{"formula": "GaAs", "case": "boron dopant on an arsenic site", "xc": "DD-RSH-CAM", "remark": "spin-orbit coupling matters here, and is left out; may be too deep", "transition level above valence band (-1/-2) [eV]": 0.49, "transition level below conduction band (-1/-2) [eV]": 1.08, "measured": "GaAs (F-43m): defect level above the valence band = 203 meV, or 0.203 eV (for B, acceptor, B on As site, -/2- transition), defect level above the valence band = 78 meV (for B, double acceptor, first level, B on As site)"}
{"formula": "dissociative electron ionisation of an isolated SiH₂FBr molecule giving neutral SiH₂Br, F⁺ and 2 outgoing electrons", "xc": "r²SCAN-D4//ωB97X-D3(BJ)", "remark": "not checked against measurements", "thermochemical threshold energy at 0 K [eV]": 23.87}
{"formula": "single gas-phase pair of neutral Ca and Cs atoms", "case": "lowest electronic state found, unrestricted calculation", "xc": "scalar-relativistic PBE0", "remark": "unlike r2SCAN's", "net number of unpaired spins (0.3 Å apart)": 3}
{"formula": "γ-InSe", "sg": "R3m, no. 160", "case": "interstitial ruthenium atom, under the most favourable growth conditions for the dopant, Δμ_Ru = 0 eV relative to the elemental phase", "xc": "r²SCAN+rVV10 with HSE06 band edges", "remark": "a lower state may be missing; the defect may not keep this charge in a larger cell; not checked against measurements", "formation energy with Fermi level at valence band top (charge -2) [eV]": 4.98}
{"formula": "anatase cell of 16 TiO₂ units in which dysprosium replaces 2 of the titanium atoms and 1 oxygen atom is missing", "case": "stress-free P1 cell, most stable atomic arrangement found, axes from the ideal anatase lattice (a ≤ b), evaluated for a single domain at 0 K with strain clamped", "xc": "PBEsol", "remark": "the same calculation in r2SCAN+rVV10 missed its lab check; the anatase cell is probably only metastable; functionals disagree on whether it's polar; the cell is polar, so this may be a frozen ferroelectric's response", "lowest principal static permittivity": 24.2, "middle principal static permittivity": 47.8, "highest principal static permittivity": 55.2}
{"formula": "gaseous TaI5", "case": "name: tantalum pentaiodide", "xc": "CCSD(T)//ωB97X-D3(BJ)", "remark": "not checked against measurements; includes a large, rough spin-orbit shift", "vertical ionization energy [eV]": 8.56}
{"formula": "amorphous Si3N4 with 4.3 NH2 and 4.3 NH per nm²", "case": "reaction MoOF4 → MoOF3* + F* (opening one of the surface's Si-N bonds), 1.16 nm² cell, gas at 10 Pa", "xc": "transition-state theory on r²SCAN+rVV10", "remark": "this method missed its lab check on sticking probabilities; an electron probably moves on adsorption; its edge-sharing tetrahedra may be unusually reactive; one patch of a glass that a learned potential made; the slab has a lower form", "log10 of the prefactor of the reaction from the adsorbed state in s⁻¹ (250 °C)": 12.6, "log10 of the rate constant of the reaction from the adsorbed state in s⁻¹ (250 °C)": 5.5}
{"formula": "the gas-phase dissociation TaO(OH)2 → TaO(OH) + OH", "xc": "CCSD(T)//ωB97X-D3(BJ)", "remark": "not checked against measurements", "bond dissociation energy at 0 K [eV]": 5.47}